Compound	Functional	Remark	Γex per path for adatom exchange with a surface atom at 25 °C [s⁻¹]	Γex per path for adatom exchange with a surface atom at 100 °C [s⁻¹]	Γex per path for adatom exchange with a surface atom at 250 °C [s⁻¹]	Γex per path for adatom exchange with a surface atom at 400 °C [s⁻¹]
single Co adatom on 1 ML pseudomorphic Ni/Cu(100)	transition-state theory on PBEsol	not checked against measurements; the added element's arrangement is assumed; the prefactor is assumed, and may be tenfold off	19000	900000	7.4e+07	8.5e+08